Calculated properties

r2SCAN+rVV10 run on F/Ir(111) with 23.6 F atoms nm⁻² adsorbed on the originally clean surface, 0.76 nm² slab cell (remark: a rebuilt layer, which a real surface needn't reach; from a provisional projection) finished: mean ICOHP of the intact back bonds to Ir before the modification (surface Ir bonded to 1 F of the added atoms) = -1.53 eV, mean ICOHP of the intact back bonds to Ir after the modification (surface Ir bonded to 1 F of the added atoms) = -1.54 eV